We ran r²SCAN on YIrGa₅ (P4/mmm) and found that its electrons per atom (filled shells, Ga 4p) is 2.0 and its band centre from the Fermi level (filled shells, Ga 4p) is -3.81 eV.